First-principles data

- RhKCs2H6 (space group Fm-3m): r²SCAN closest Rh–H contact distance 1.68 Å, closest K–H contact distance 2.74 Å, closest Cs–H contact distance 3.17 Å
- Mn11Fe(PO4)12 (space group Pm): r²SCAN+U closest P–O contact distance 1.51 Å, closest Mn–O contact distance 1.86 Å, closest Fe–O contact distance 1.92 Å